{"compound": "amorphous SiO2 film surface with an areal OH density of 4.1/nm²", "system": "bis(ethylcyclopentadienyl)ruthenium adsorbed on a full inhibitor layer of HCOOH (bound by HCOOH + OH* → CHO2* + H2O; 4.1 per nm²), less one molecule per cell,, 1.45 nm² surface unit cell, gas-phase pressure of 10 Pa", "method": "transition-state theory on r2SCAN+rVV10", "remark": "not checked against measurements; one patch of a glass that a learned potential made; the slab has a lower form; with estimated vibrations", "log10 of the equilibrium fractional coverage by the intact molecule, ignoring reactions (250 °C)": -6.8}